Formula  Case  Functional  Remark  Result
CH<sub>3</sub>CHO(ads) → CH<sub>2</sub>CHO(ads) + H(ads) on the Mo(110) surface  -  harmonic transition-state theory on RPBE//rev-vdW-DF2  -  log10(k<sub>1</sub>/s⁻¹), forward step, T = 200 °C 9.0; log10(k<sub>1</sub>/s⁻¹), forward step, T = 300 °C 9.6; log10(k<sub>1</sub>/s⁻¹), forward step, T = 400 °C 10.0; log10(k<sub>rev</sub>/s⁻¹) at 300 °C, per site at unit coverages 6.1; log₁₀ of the surface reaction probability per collision from the gas phase at 300 °C 0.0
methylated amorphous SiO<sub>2</sub> with 2.8 Si-CH<sub>3</sub>/nm² and 1.4 OH/nm² (model of SiOCH)  reaction O-H* + Ru(dmpd)2 → O-Ru(dmpd)* + Hdmpd (Ru(dmpd)2 = bis(2,4-dimethylpentadienyl)ruthenium) at a full inhibitor layer of acetic acid (bound by AcOH + OH* → C2H3O2* + H2O; 0.7 per nm²), 1.45 nm² cell  ωB97M-V//r2SCAN+rVV10  not checked against measurements; one patch of a glass that a learned potential made; the slab may have a lower form  reaction energy with the products still adsorbed, referenced to the separated reactants 1.66 eV; E(separated products) − E(separated reactants) 1.55 eV
unsupported (001) nanosheet comprising 6 cationic layers of m-Hf<sub>0.5</sub>Zr<sub>0.5</sub>O<sub>2</sub> (P21/c)  Hf and Zr in alternate planes, with 2 HF taken up on each face per 27 Å² cell  r2SCAN+rVV10  not checked against measurements; sensitive to the arrangement of H  cation interlayer distance d_1,2, counted from the higher-vacuum-level face 2.623 Å; cation interlayer distance d_2,3, counted from the higher-vacuum-level face 2.607 Å; cation interlayer distance d_3,4, counted from the higher-vacuum-level face 2.611 Å; cation interlayer distance d_4,5, counted from the higher-vacuum-level face 2.611 Å; cation interlayer distance d_5,6, counted from the higher-vacuum-level face 2.642 Å
gas-phase dissociative electron attachment e⁻ + MoO2(OMe)2 → MoO2(OMe)⁻ + OCH3  -  B2GP-PLYP-D3(BJ)//ωB97X-D3(BJ)  not checked against measurements  thermochemical threshold E<sub>th</sub>(0 K) 2.59 eV